crystal, space group, system, functional, result
GexFe1−xSe2 (x = 0.75), I-42d, random solid solution, r²SCAN+rVV10, average magnitude of the local Fe spin moment (atomic spheres) 3.15 Bohr magnetons
SnIn2ZnP4, I-42m, O_{P}, r²SCAN with HSE06 band edges, "zero-phonon energy for hole capture at a centre of charge -1 0.80 eV; relaxation energy E_rel (hole capture, initial charge -1) 0.25 eV; average phonon energy ⟨ħω⟩ for hole trapping at a defect of charge -1 28 meV; lower bound on the HR factor for hole capture at charge -1 8.8; classical activation energy for non-radiative capture of a hole by the defect with charge -1 0.31 eV; luminescence peak if a centre of charge -1 captures a hole radiatively 0.55 eV"